InTiVF6(001) in C2/c, monoclinic, top layer half a layer of In, then 3 F | r²SCAN+U | surface energy σ 0.1 J/m^2
DyNi2B2(310) in C2/c, monoclinic, top layer NiB2, then Dy | r2SCAN | surface energy σ 2.2 J/m^2
Zr3Al2O(100) in P4132, cubic, top layer Zr, then Al | r2SCAN | surface energy σ 1.9 J/m^2
type-II clathrate Ge in Fd-3m, (110) surface, ending in 2 Ge over 3 Ge | r2SCAN | surface energy σ 0.9 J/m^2 [experiment: Ge (phase not stated): surface energy = 0.76 J/m² (single crystal, (111) face, 1209 K)]
Ag2PdO2(001) in Immm, orthorhombic, top layer AgO, then Pd | r2SCAN | surface energy σ 0.5 J/m^2
Cs2Te2(110) in Pbam, orthorhombic, top layer Cs, then Te | r²SCAN+rVV10 | surface energy σ 0.3 J/m^2
Cu3Si (tricopper silicide) in Pm-3m, cubic, (110) slab, top layer half a layer of CuSi, then 2 Cu | r2SCAN | surface energy σ 1.4 J/m^2
UPdSb in P63/mmc, (10-10) surface, ending in half a plane of U over PdSb | r2SCAN | surface energy σ 1.3 J/m^2
PuGa2(10-11) in P6/mmm, hexagonal, top layer Ga, then Pu | r2SCAN | surface energy σ 1.0 J/m^2
PaPt5(110) in F-43m, cubic, top layer half a layer of Pt, then PaPt3 | r2SCAN | surface energy σ 1.9 J/m^2
LiCo2Ge(111) in Fm-3m, cubic, top layer half a layer of Li, then Co | r2SCAN | surface energy σ 1.6 J/m^2
CsTbS2(0001) in R-3m, rhombohedral, top layer half a layer of Cs, then S | r²SCAN+rVV10 | surface energy σ 0.6 J/m^2